Task: estimate the harmonic transition-state theory on RPBE//rev-vdW-DF2 result for the reaction Al(C2H5)3* → Al(C2H5)2* + C2H5* on Al-terminated θ-CuAl2(001) precovered with 2.2 Me-amd per nm² (1.83 nm² cell, Me-amd: N,N'-dimethylacetamidinate) (remark: the surface itself rearranges; the layer has a lower arrangement that the search missed; the barrier may be too high, as the path starts above the reactants' lowest state; the saddle has no imaginary mode on a rigid slab; the layer rearranges into a higher form than its reference, and a lower one may exist; may be too fast, as any rise to the separated fragments isn't counted; the reactant is unbound in this method, so this means little).
Answer: log10 k_fwd (s⁻¹) at 200 °C -1.6, log10 k_fwd (s⁻¹) at 300 °C 0.5 and log10 k_fwd (s⁻¹) at 400 °C 2.1